DFT (PBE) gives the (010) surface of Be3Zn3S4Se2 [Cm] (11.2 Å film) an ionization energy of 6.1 eV.

PBE0@PBE gives the AlInGaPSb2 (110) surface [C2221, No. 20] (t_film = 11.5 Å) an ionization energy of 5.0 eV.